K<sub>4</sub>Ta<sub>5</sub>W<sub>10</sub>N<sub>20</sub> (No. 38) | r2SCAN+rVV10 | mass density 11.70 g/cm^3 | energy relative to the most stable decomposition products -2 meV/atom | atomization energy per atom 6.62 eV per atom | density of states at the Fermi energy 0.10 per eV per atom
Rh<sub>3</sub>Sn (No. 194) | r2SCAN | mean atomic volume 15.1 Å³/atom